Computed values

PBEsol run on La3P2 (lanthanum phosphide) (R-3m), (11-20) surface, t_film = 4.1 Å finished: γ_surf = 0.99 J/m2
r²SCAN run on intermetallic RuIn2 (P4/mmm), neutral Ru-on-In antisite, periodic cell with 24 atoms finished: mean radial shift ⟨Δr⟩ of the defect's first neighbours (negative if inward) = -0.121 Å, displacement d_max of the most displaced host atom = 0.279 Å
PBEsol run on BaAg4As2 (barium silver arsenide) (P42/mnm) finished: E_form = -0.35 eV per atom
r²SCAN run on ScPd2Pb (Fm-3m), neutral Sc-on-Pd antisite, 32-atom cell finished: density of states N(E) averaged over approximately EF ± 0.4 eV = 0.458 states/eV per atom
PBEsol+DMFT run on NbSn2S6 (niobium tin sulfide) (R-3), 2D slab, 1 layer thick finished: largest lasting magnetic moment of any d shell in the paramagnetic regime = 0.210 Bohr magnetons, highest instantaneous on-site magnetic moment of the d electrons = 1.655 Bohr magnetons, quasiparticle mass renormalisation = 1.125
PBEsol run on Ti2NbSb (titanium niobium antimonide), thin film exposing the (110) face, thickness ≈ 10 Å, indices referred to the ordered cell, Bi substituted for the outermost Sb finished: work function φ = 4.23 eV
r²SCAN+D3(BJ) run on 1T-niobium disulfide, substitutional Ge impurity at the Nb site, 1 out of 9 finished: a-axis length = 3.410 Å, unit cell dimension c = 5.806 Å, average bond length at the dopant site (6 nearest neighbors) = 2.415 Å, relative change in volume per atom = 1.183 %
PET-OMat-S (machine-learned potential) run on intermetallic Ta3Fe3Co5Sn (Cm) finished: shear modulus (VRH average) = 76.55 GPa, modulus of elasticity (Hill average) = 198.9 GPa, maximum phonon frequency at Γ (simulation cell) = 358.1 cm^-1, energy of mixing ΔE_mix (reference states: Ta3Fe8Sn and Ta3Co8Sn, both in space group R3m) = 2.413 meV per atom, VRH Poisson's ratio = 0.299, speed of sound (longitudinal, polycrystalline) = 4.741 km/s